Task: estimate the DFT-PBEsol result for TaWO5 (No. 15).
Answer: formation energy from the elements -2.4 eV per atom

Q: What does DFT (r2SCAN) give for Zr4RhFe (I422)?
A: The formation energy from the elements is -0.3 eV per atom.

Q: What does hybrid DFT (HSE06) give for Sr2Sn3O8 (No. 12)?
A: The formation energy from the elements is -2.2 eV per atom.

Q: What does PET-OMat-S (machine-learned potential) give for Be8Ta3Ti (Fmmm)?
A: The formation energy from the elements is -0.2 eV per atom.

In the lab, CBrN (Pmmn) shows a formation enthalpy of 33.58 kcal/mol (298 K).
Q: What does rVV10 give for CBrN (No. 107)?
A: The formation energy from the elements is 0.3 eV per atom.

Task: estimate the DFT-PBEsol result for ordered Al2Te1.5S1.5 (No. 8).
Answer: formation energy from the elements -0.7 eV per atom

Q: What does RPA@PBEsol give for L12 Fe3Pt (remark: doubtful: it includes the strain energy of another functional's geometry)?
A: The formation energy from the elements is -0.1 eV per atom.

Q: What does DFT (r2SCAN) give for HgMoO4 (P2/c)?
A: The formation energy from the elements is -1.6 eV per atom.

When Cu2O (Pn-3m) is measured, the formation enthalpy is -0.584 eV/atom (298 K).
Q: What does DFT (r2SCAN) give for Cu2O (Imma)?
A: The formation energy from the elements is -0.4 eV per atom.

Task: estimate the DFT (LDA) result for GeBi2Sb2Te7 (P-3m1) (remark: doubtful: it includes the strain energy of another functional's geometry).
Answer: formation energy from the elements -0.1 eV per atom

Q: What does MS2 give for HfMoNb (No. 156) (remark: doubtful: it includes the strain energy of another functional's geometry)?
A: The formation energy from the elements is 0.0 eV per atom.

Task: estimate the SCAN result for PdNi2B (No. 63) (remark: doubtful: it includes the strain energy of another functional's geometry).
Answer: formation energy from the elements -0.2 eV per atom

Q: What does PET-OMat-S (machine-learned potential) give for CoNi (No. 221)?
A: The formation energy from the elements is 0.2 eV per atom.

Q: What does WC give for Ag2ZnSiSSe3 (Cm)?
A: The formation energy from the elements is -0.4 eV per atom.

Q: What does RPA@r2SCAN give for Ti2AlSi2 (No. 71)?
A: The formation energy from the elements is -0.5 eV per atom.

Q: What does WC give for ZrTiPd2Si2 (No. 115) (remark: doubtful: it includes the strain energy of another functional's geometry)?
A: The formation energy from the elements is -0.7 eV per atom.

Task: estimate the DFT (r2SCAN) result for CrGa (No. 129).
Answer: formation energy from the elements 0.2 eV per atom

Task: estimate the DFT (r2SCAN) result for PbSb2O6 (No. 51).
Answer: formation energy from the elements -1.5 eV per atom

Q: What does DFT-PBEsol give for PtPd2Ga (No. 69)?
A: The formation energy from the elements is -0.5 eV per atom.

Task: estimate the DFT-PBEsol result for HfZrSnO6 (No. 156).
Answer: formation energy from the elements -2.9 eV per atom

Task: estimate the SG4 result for SrAu2ZnSn (No. 5) (remark: doubtful: it includes the strain energy of another functional's geometry).
Answer: formation energy from the elements -0.5 eV per atom

Task: estimate the DFT (r2SCAN) result for Hf2Co2Au (No. 127).
Answer: formation energy from the elements -0.3 eV per atom

Task: estimate the DFT (LDA) result for CaAg2AlSe4 (I222) (remark: doubtful: it includes the strain energy of another functional's geometry).
Answer: formation energy from the elements -0.8 eV per atom

Q: What does WC give for Cs2GeClBr3 (No. 71)?
A: The formation energy from the elements is -1.6 eV per atom.

Q: What does SOGGA give for SrMoPO2 (No. 123)?
A: The formation energy from the elements is -1.5 eV per atom.

Q: What does SevenNet-0 (machine-learned potential) give for La5Bi4As (No. 71)?
A: The formation energy from the elements is -1.1 eV per atom.

Task: estimate the PET-OMat-S (machine-learned potential) result for Fe3Pd (No. 59).
Answer: formation energy from the elements 0.1 eV per atom

Q: What does MACE-MPA-0 (machine-learned potential) give for YRu3AlSn (No. 191)?
A: The formation energy from the elements is -0.3 eV per atom.

Q: What does DFT-PBEsol give for Pd4NiAgSn2 (No. 47)?
A: The formation energy from the elements is -0.4 eV per atom.

Task: estimate the OFR2 result for LaCuPb (No. 186) (remark: doubtful: it includes the strain energy of another functional's geometry).
Answer: formation energy from the elements -0.5 eV per atom

Task: estimate the OFR2 result for La2Ru2SnSi (No. 99) (remark: doubtful: it includes the strain energy of another functional's geometry).
Answer: formation energy from the elements -0.7 eV per atom

Task: estimate the hybrid DFT (HSE06) result for SnB2O3F2 (No. 157).
Answer: formation energy from the elements -2.5 eV per atom